Computed values

- CsPa2S6 in P4/mmm: r2SCAN+rVV10 E_form -1.51 eV atom⁻¹
- MoPN in Cmc21: r2SCAN E_form -0.48 eV atom⁻¹
- Rb2Ba2Pt in R-3m: r2SCAN+rVV10 E_form -0.38 eV atom⁻¹
- LiCaAg in Pnma: r2SCAN E_form -0.22 eV atom⁻¹
- K3(NO2)2I in Cm: r2SCAN E_form -1.12 eV atom⁻¹
- LuAgSeS in I41md: r2SCAN E_form -1.40 eV atom⁻¹
- vacancy-ordered double perovskite cesium hexachlorostannate(IV): r2SCAN+rVV10 E_form -1.88 eV atom⁻¹
- Na3PtH3Cl in Pmmm: r2SCAN E_form -0.80 eV atom⁻¹